First-principles data

We ran r2SCAN+rVV10 on the reaction O-H* + Ru(PhEt)(Et-chd) → O-Ru(PhEt)(Et-chd·H)* (Ru(PhEt)(Et-chd) = (1-ethyl-1,4-cyclohexadiene)(ethylbenzene)ruthenium) at a full inhibitor layer of bis(dimethylamino)dimethylsilane (bound by SiMe2(NMe2)2 + H* → SiC4H12N* + C2H7N; 0.7 per nm²) on methylated a-SiO2 slab modeling SiOCH, bearing 2.8 Si-CH3 groups and 1.4 OH groups per nm² (lateral cell area: 1.45 nm²) (remark: one patch of a glass that a learned potential made; the slab may have a lower form) and found that its H–C distance between the reacting atoms in the transition state is 1.15 Å, its Ru–O distance between the reacting atoms in the transition state is 2.78 Å, its O–H distance between the reacting atoms in the transition state is 1.88 Å and its Ru–C distance between the reacting atoms in the transition state is 2.38 Å. We ran r2SCAN+rVV10 on the reaction N-H* + Ru(EtCp)2 → N-Ru(EtCp)* + EtCpH (Ru(EtCp)2 = bis(ethylcyclopentadienyl)ruthenium) at a full inhibitor layer of acetylacetone (enol) (bound by Hacac + NH2* → C5H7O2* + NH3; 3.4 per nm²), less one molecule per cell, on a-Si3N4 with an areal density of 4.3 per nm² for NH2 and 4.3 per nm² for NH (lateral cell area: 1.16 nm²) (remark: one patch of a glass that a learned potential made; the slab has a lower form) and found that its H–C distance between the reacting atoms in the transition state is 1.31 Å, its Ru–N distance between the reacting atoms in the transition state is 2.29 Å, its N–H distance between the reacting atoms in the transition state is 1.39 Å, its reacting Ru-C distance at the transition state, shortest of 5 is 2.15 Å and its transition-state Ru···C separation, maximum of 5 reacting pairs is 3.00 Å. We ran r2SCAN+rVV10 on the reaction [C6H5N]H* + Ru(EtCp)2 → [C6H5N]Ru(EtCp)* + EtCpH (Ru(EtCp)2 = bis(ethylcyclopentadienyl)ruthenium) at a full inhibitor layer of aniline (bound by aniline + OH* → C6H6N* + H2O; 4.5 per nm²), less one molecule per cell, on amorphous Al2O3 with 7.2 OH/nm² (lateral cell area: 1.11 nm²) (remark: one patch of a glass that a learned potential made; the slab has a lower form) and found that its H–C distance between the reacting atoms in the transition state is 1.34 Å, its Ru–N distance between the reacting atoms in the transition state is 2.25 Å, its N–H distance between the reacting atoms in the transition state is 1.37 Å, its reacting Ru-C distance at the transition state, shortest of 5 is 2.19 Å and its transition-state Ru···C separation, maximum of 5 reacting pairs is 2.95 Å. We ran r2SCAN+rVV10 on the reaction [C4H9O3P]H* + Ru(EtCp)2 → [C4H9O3P]Ru(EtCp)* + EtCpH (Ru(EtCp)2 = bis(ethylcyclopentadienyl)ruthenium) at a full inhibitor layer of butylphosphonic acid (bound by BuPO3H2 + OH* → PC4H10O3* + H2O; 1.4 per nm²), less one molecule per cell, on amorphous WO3 with an OH density of 4.1 nm⁻², as a model of native W oxide (lateral cell area: 1.46 nm²) (remark: one patch of a glass that a learned potential made) and found that its H–C distance between the reacting atoms in the transition state is 1.46 Å, its Ru–O distance between the reacting atoms in the transition state is 2.31 Å, its O–H distance between the reacting atoms in the transition state is 1.16 Å, its reacting Ru-C distance at the transition state, shortest of 5 is 2.17 Å and its transition-state Ru···C separation, maximum of 5 reacting pairs is 3.01 Å.